According to HSE06 on r2SCAN geometries, a Zn atom (bonded to 3 O; to 5 O without the defect; 2.56 Å from the defect) at an O vacancy holding two H (charge 0; as two H on metals; the missing O was bonded to 2 In, 1 Ga and 1 Zn; nearest metals In at 2.0 Å, Ga at 2.3 Å, Zn at 2.6 Å, In at 2.6 Å and Zn at 3.5 Å) in underdense amorphous InGaZnO$_4$ of density 4.75 g/cm³ (remark: such values missed their lab check; a learned potential made the glass; includes a lasting rearrangement of the glass) has a ⁶⁷Zn quadrupolar coupling constant C_Q of -46.7 MHz.
According to HSE06 on r2SCAN geometries, a Zn atom (bonded to 5 O at 2.01 to 2.18 Å) in a-InZnO (In:Zn = 1:5) (non-defective cell, melt-quench realization 4) (remark: such values missed their lab check; a learned potential made the glass) has a ⁶⁷Zn quadrupolar coupling constant C_Q of 15.1 MHz.
According to LAK on r2SCAN geometries, a Zn atom (bonded to 5 O; to 4 O without the defect; 2.74 Å from the defect) at interstitial H (charge -1; as H on metal; nearest metals Zn at 1.8 Å, Ga at 1.8 Å, Zn at 2.2 Å, Zn at 2.5 Å and Zn at 2.7 Å) in amorphous In-Ga-Zn oxide (In:Ga:Zn = 1:1:4) (remark: such values missed their lab check; a learned potential made the glass; usually not the lowest form at this charge) has a ⁶⁷Zn quadrupolar coupling constant C_Q of -19.3 MHz.
According to LAK on r2SCAN geometries, a Zn atom (bonded to 4 O; 3.98 Å from the defect) at an O vacancy holding two H (charge +2; as one H on metal and a hydroxyl; the missing O was bonded to 4 In; nearest metals In at 1.9 Å, In at 2.0 Å, In at 2.4 Å, In at 2.6 Å and In at 3.3 Å) in a-InZnO (In:Zn = 2:1) (remark: such values missed their lab check; a learned potential made the glass; includes a lasting rearrangement of the glass) has a ⁶⁷Zn quadrupolar coupling constant C_Q of 44.7 MHz.
According to HSE06 on r2SCAN geometries, a Zn atom (bonded to 5 O; to 4 O without the defect; 3.37 Å from the defect) at an O vacancy holding two H (charge 0; as two H on metals; the missing O was bonded to 3 In and 1 Ga; nearest metals Ga at 1.8 Å, In at 2.3 Å, In at 2.4 Å, In at 2.5 Å and In at 3.6 Å) in a-In–Ga–Zn–O with cation ratio In:Ga:Zn = 10:1:1 (remark: such values missed their lab check; a learned potential made the glass; includes a lasting rearrangement of the glass) has a ⁶⁷Zn quadrupolar coupling constant C_Q of 12.7 MHz.
According to LAK on r2SCAN geometries, a Zn atom (neighbours O at 1.88, 1.90, 1.92 and 2.21 Å; nearest metal Zn at 2.94 Å; 2.33 Å from the defect) at interstitial H (charge +1; as a hydroxyl; nearest metals Zn at 2.3 Å, Ga at 2.5 Å, Ga at 2.6 Å, Zn at 2.7 Å and Ga at 3.1 Å) in a-In–Ga–Zn–O with cation ratio In:Ga:Zn = 1:3:6 (remark: such values missed their lab check; a learned potential made the glass) has a ⁶⁷Zn quadrupolar coupling constant C_Q of 38.5 MHz and an asymmetry η$_Q$ of the quadrupole coupling tensor of 0.25.
At the HSE06 on r2SCAN geometries level, a Zn atom (bonded to 4 O; 3.77 Å from the defect) at interstitial H (charge -1; as a hydroxyl; nearest metals Zn at 2.4 Å, In at 2.7 Å, In at 2.8 Å, In at 2.8 Å and Ga at 3.4 Å) in a-In–Ga–Zn–O with cation ratio In:Ga:Zn = 4:2:3 (remark: such values missed their lab check; a learned potential made the glass; it may ionize in a larger cell; metals trap two of the electrons, and in HSE06 such forms are almost never as stable as charge +1; includes a lasting rearrangement of the glass; the sign means little, as η is near 1) shows a ⁶⁷Zn quadrupolar coupling constant C_Q of -14.5 MHz.
At the HSE06 on r2SCAN geometries level, a Zn atom (bonded to 4 O; 3.92 Å from the defect) at an O vacancy with one H 3.2 Å away (charge -1; as H on metal; the missing O was bonded to 4 Zn; the metals nearest to the vacant site are Zn at 1.5 Å, Zn at 1.6 Å, Zn at 2.0 Å, Zn at 2.7 Å and Zn at 3.2 Å) in a-InZnO (In:Zn = 1:3) (remark: such values missed their lab check; a learned potential made the glass; it may ionize in a larger cell; metals trap two of the electrons, and in HSE06 such forms are almost never as stable as charge +1) shows a ⁶⁷Zn quadrupolar coupling constant C_Q of 19.4 MHz.